Calculated properties

| crystal | space group | case | theory | remark | result |
|---|---|---|---|---|---|
| V3Mo8 | C2/m | (100) surface, 4.7 Å film | BEEF-vdW | - | density of states N(E) averaged over approximately EF ± 0.2 eV 1.064 states/eV per atom |
| K2AgAuTe2 | P-6m2 | - | PBEsol | - | density of states N(E) averaged over approximately EF ± 0.2 eV 0.029 states/eV per atom; VRH shear modulus G 15.57 GPa; modulus of elasticity (Hill average) 39.75 GPa; C11 86.02 GPa; C12 46.43 GPa; C13 10.56 GPa |
| Bi₄Ni(100) | P4/nbm | 9.7 Å slab | optB86b-vdW | - | density of states N(E) averaged over approximately EF ± 0.2 eV 0.581 states/eV per atom |
| Ni3Sb | Pm-3m | (111) surface, 6.4 Å film | LDA | doubtful: the average over energy may be far from the value at the Fermi level itself, and can even change the other way | density of states N(E) averaged over approximately EF ± 0.2 eV 0.763 states/eV per atom |
| Au₂InMg₃(101) | P4/mmm | 6.3 Å slab | PBEsol | - | density of states N(E) averaged over approximately EF ± 0.2 eV 0.463 states/eV per atom |
| InPd₂RhSn₂Y₃(110) | Amm2 | 3.6 Å slab | r²SCAN | doubtful | density of states N(E) averaged over approximately EF ± 0.2 eV 0.708 states/eV per atom |
| SbScSe(110) | P4/nmm | 8.0 Å slab | LDA | - | density of states N(E) averaged over approximately EF ± 0.2 eV 0.604 states/eV per atom |
| CoNi₃Pt₃(010) | Imm2 | 9.0 Å slab | r²SCAN | - | density of states N(E) averaged over approximately EF ± 0.2 eV 0.960 states/eV per atom; spin polarization ratio near the Fermi energy -62.01 %; largest local spin magnetic moment μ_spin 2.217 Bohr magnetons |